When neutral Te_W (next to 5 S and 1 Te) in monoclinic ordered WS1.5Te0.5 (space group #10) (24-atom host supercell, chemical potentials taken from the elemental phases) is calculated with PET-OMat-S+D3(BJ) (machine-learned potential), the formation energy E_f is 5.15 eV.
We ran r2SCAN meta-GGA on neutral Zr_Hf in rhombohedral Hf3Zr3TiN8 (space group #166) (30-atom host supercell, chemical potentials taken from the elemental phases) and found that its formation energy E_f is 0.05 eV.
When neutral V_Sb (site 2 of 2) in monoclinic In3NPSb (space group #8) (36-atom host supercell, chemical potentials taken from the elemental phases) is calculated with PET-OMat-S (machine-learned potential), the formation energy E_f is 0.44 eV.
We ran optB86b-vdW on neutral B_i in hexagonal Ni6InSn (space group #187) (24-atom host supercell, chemical potentials taken from the elemental phases) (remark: doubtful: it includes the strain energy of another functional's geometry) and found that its formation energy E_f is -0.44 eV.
We ran r2SCAN meta-GGA on neutral V_Ca in tetragonal Ca2Ni4InSi3 (space group #115) (30-atom host supercell, chemical potentials taken from the elemental phases) and found that its formation energy E_f is 3.56 eV.
We ran r2SCAN meta-GGA on neutral O_i in tetragonal BaNi4Au8 (space group #139) (26-atom host supercell, chemical potentials taken from the elemental phases) and found that its formation energy E_f is -0.04 eV.
We ran HSE06 hybrid DFT on neutral V_C in high-pressure hexagonal Li2CO3 (36-atom host supercell, chemical potentials taken from the elemental phases) and found that its formation energy E_f is 6.48 eV.
We ran DFT (PBEsol) on neutral Hf_V in rhombohedral Hf2V3Co (space group #166) (24-atom host supercell, chemical potentials taken from the elemental phases) and found that its formation energy E_f is 0.84 eV.
We ran AM05 on neutral Cu_La in monoclinic CaLa2Cu2Al7 (space group #12) (36-atom host supercell, chemical potentials taken from the elemental phases) (remark: doubtful: it includes the strain energy of another functional's geometry) and found that its formation energy E_f is 2.32 eV.
When neutral N_i in rhombohedral BaPd2Bi3 (space group #166) (24-atom host supercell, chemical potentials taken from the elemental phases) is calculated with TM (remark: doubtful: it includes the strain energy of another functional's geometry), the formation energy E_f is 2.90 eV.
We ran DFT-LDA on neutral V_Sn (site 2 of 2) in trigonal ZrSn4Se10 (space group #164) (45-atom host supercell, chemical potentials taken from the elemental phases) (remark: doubtful: it includes the strain energy of another functional's geometry) and found that its formation energy E_f is 4.27 eV.
When neutral V_Te (6-fold site) in a sheet of ordered BiSbS1.5Te1.5 (20-atom host supercell, chemical potentials taken from the elemental phases) is calculated with SCAN+rVV10, the formation energy E_f is 1.36 eV.
When a neutral Zn-on-Nb antisite in Ti4Nb4Zn (space group I4/mmm) (27-atom cell, from the pure elements) is calculated with SevenNet-l3i5 (machine-learned potential), the formation energy E_f is -0.39 eV.
When neutral V_P (site 2 of 5) in trigonal ordered In0.875Ga0.125P0.625As0.375 (space group #156) (48-atom host supercell, chemical potentials taken from the elemental phases) is calculated with MACE-MPA-0 (machine-learned potential), the formation energy E_f is 2.11 eV.
When neutral Si_Mo in tetragonal MoNi2Si2 (space group #127) (30-atom host supercell, chemical potentials taken from the elemental phases) is calculated with HSE06 hybrid DFT (remark: doubtful: it includes the strain energy of another functional's geometry), the formation energy E_f is 2.45 eV.
When neutral Se_i in tetragonal USiSe (space group #139) (30-atom host supercell, chemical potentials taken from the elemental phases) is calculated with PET-OMat-S (machine-learned potential), the formation energy E_f is -0.09 eV.
When neutral H_i in trigonal ZrTiSnS6 (space group #156) (36-atom host supercell, chemical potentials taken from the elemental phases) is calculated with r2SCAN+rVV10 (remark: doubtful: it includes the strain energy of another functional's geometry), the formation energy E_f is 1.67 eV.
When a neutral Ti vacancy in Mg2TiRh4In (space group P4/mmm) (32-atom cell, from the pure elements) is calculated with vdW-DF3-opt1 (remark: doubtful: it includes the strain energy of another functional's geometry), the formation energy E_f is 4.67 eV.
When neutral V_Mg in hexagonal Mg2RhSi (space group #194) (32-atom host supercell, chemical potentials taken from the elemental phases) is calculated with r2SCAN-L (remark: doubtful: it includes the strain energy of another functional's geometry), the formation energy E_f is 0.93 eV.
We ran rVV10 on neutral V_Br (1-fold site) in tetragonal NbOBr3 (space group #113) (40-atom host supercell, chemical potentials taken from the elemental phases) and found that its formation energy E_f is 2.28 eV.
We ran r2SCAN+rVV10 on neutral Sb_In (site 1 of 4) in trigonal In4Ga2AsSb5 (space group #156) (36-atom host supercell, chemical potentials taken from the elemental phases) (remark: doubtful) and found that its formation energy E_f is 1.63 eV.
When neutral V_Se in tetragonal Pd8Zn2Se (space group #123) (44-atom host supercell, chemical potentials taken from the elemental phases) is calculated with HSE06 hybrid DFT (remark: doubtful: it includes the strain energy of another functional's geometry), the formation energy E_f is 3.05 eV.
We ran rVV10 on a neutral Te-on-Mo antisite (next to 6 Te) in WMo3S2Te6 (space group Imm2) (24-atom cell, from the pure elements) and found that its formation energy E_f is 2.80 eV.
When neutral Ag_Bi in monoclinic AgZnBi (space group #12) (24-atom host supercell, chemical potentials taken from the elemental phases) is calculated with PET-MAD-S 1.6 (machine-learned potential), the formation energy E_f is 0.39 eV.